Calculated properties

AbA–BcB–CaC–BcB–CaC–BcB-stacked 6-layer WSe2 slab, sites lettered from the bottom, anions in capitals by optB86b-vdW (remark: not checked against measurements; sensitive to the choice of valence shells) -> Δz between the facing atomic planes of layers 1 and 2 (bottom layer = 1) 3.196 angstrom, Δz between the facing atomic planes of layers 2 and 3 (bottom layer = 1) 3.196 angstrom, Δz between the facing atomic planes of layers 3 and 4 (bottom layer = 1) 3.197 angstrom, Δz between the facing atomic planes of layers 4 and 5 (bottom layer = 1) 3.197 angstrom, Δz between the facing atomic planes of layers 5 and 6 (bottom layer = 1) 3.196 angstrom
6-layer MoS2 stack with AbA CaC AbA BcB CaC AbA stacking, sites lettered from the bottom, anions in capitals by r2SCAN+rVV10 -> Δz between the facing atomic planes of layers 1 and 2 (bottom layer = 1) 3.105 angstrom, Δz between the facing atomic planes of layers 2 and 3 (bottom layer = 1) 3.095 angstrom, Δz between the facing atomic planes of layers 3 and 4 (bottom layer = 1) 3.092 angstrom, Δz between the facing atomic planes of layers 4 and 5 (bottom layer = 1) 3.095 angstrom, Δz between the facing atomic planes of layers 5 and 6 (bottom layer = 1) 3.104 angstrom
4-layer GaSe slab in the AbbA/CaaC/AbbA/BccB stacking order, sites lettered from the bottom, anions in capitals by rev-vdW-DF2 (remark: not checked against measurements; sensitive to the choice of valence shells) -> Δz between the facing atomic planes of layers 1 and 2 (bottom layer = 1) 3.213 angstrom, Δz between the facing atomic planes of layers 2 and 3 (bottom layer = 1) 3.210 angstrom, Δz between the facing atomic planes of layers 3 and 4 (bottom layer = 1) 3.212 angstrom